Crystal	Case	Theory	Result
hydrogen-covered silicon (001)-2×1 surface containing nonrebonded SB steps	reaction H* + H* → H2(g) (recombinative desorption) at two neighbouring atoms of a step's edge (Si-H and Si-H), 4.73 nm² cell	r2SCAN+rVV10	ΔE_ZPE of activation -0.11 eV; zero-point vibrational contribution to the energy of reaction to the separated products -0.15 eV
α-quartz SiO2(0001) with 9.7 geminal silanols per nm²	etch step (*O)SiF3 + HBr(g) → *OH + SiBrF3(g) (HBr breaking the last Si-O back bond; once the site has reacted with 1 HF), 1.44 nm² cell	r2SCAN+rVV10	ZPE(TS) − ZPE(adsorbed reactant) 0.06 eV; ZPE correction to ETS (referenced to the separated reactants) 0.11 eV; ΔZPE for reactant adsorption 0.05 eV; zero-point energy correction to the reaction energy from separated reactants to separated products 0.11 eV